Compound & Space group & Method & Remark & Result \\
\hline
Tl2Ni3F8 & C2/m & hybrid DFT (HSE06) & - & computed min. direct gap 4.97 eV; computed band gap with SOC 4.59 eV \\
SrZnOTe & Pnma & hybrid DFT (HSE06) & - & computed min. direct gap 2.83 eV; computed band gap with SOC 2.69 eV; computed minimum direct band gap with spin-orbit coupling 2.69 eV \\
PaOsPO & P4/nmm & DFT (r2SCAN) & - & computed min. direct gap 0.06 eV; computed band gap with SOC 0.00 eV \\
K2CeMgSe4 & P2/m & hybrid DFT (HSE06) & - & computed min. direct gap 2.12 eV; computed band gap with SOC 1.73 eV; computed minimum direct band gap with spin-orbit coupling 1.99 eV \\
Tl3CaNi2F9 & P-3m1 & r2SCAN+U & - & computed min. direct gap 4.41 eV; computed band gap with SOC 4.15 eV \\
C14H12ClNO2 & P-1 & hybrid DFT (HSE06) & - & computed min. direct gap 3.31 eV; computed band gap with SOC 3.29 eV \\
EuTmCuS3 & Cmcm & DFT (r2SCAN) & 4f levels left out & computed min. direct gap 0.22 eV \\
LaZrSbO6 & P312 & hybrid DFT (HSE06) & - & computed min. direct gap 5.08 eV; computed band gap with SOC 5.07 eV; computed minimum direct band gap with spin-orbit coupling 5.07 eV \\
CaBiSe2F & P4/nmm & hybrid DFT (HSE06) & - & computed min. direct gap 1.00 eV; computed band gap with SOC 0.41 eV; computed minimum direct band gap with spin-orbit coupling 0.41 eV \\
CrTi2F9 & C2 & hybrid DFT (HSE06) & - & computed min. direct gap 2.71 eV \\
Ba2CrN3 & Cmcm & hybrid DFT (HSE06) & - & computed min. direct gap 1.30 eV \\
K3TlTh2S6 & C2/m & r2SCAN+rVV10 & - & computed min. direct gap 2.06 eV; computed band gap with SOC 1.74 eV \\
BaSr(CO3)2 & C2/c & hybrid DFT (HSE06) & - & computed min. direct gap 6.80 eV; computed band gap with SOC 6.66 eV \\
KNaPuCl6 & P-31c & r2SCAN+U & - & computed min. direct gap 1.72 eV; computed band gap with SOC 1.64 eV \\
Sr4SnTe5 & I4/mmm & GW (G0W0 from r2SCAN) & - & computed min. direct gap 1.40 eV; QP renormalization factor Z_VBM 0.76; quasiparticle renormalization factor Z at the CBM 0.77; computed band gap with SOC 1.26 eV; computed minimum direct band gap with spin-orbit coupling 1.26 eV \\
Tl3CdMn2Cl9 & P-3m1 & hybrid DFT (HSE06) & - & computed min. direct gap 4.27 eV; computed band gap with SOC 4.24 eV \\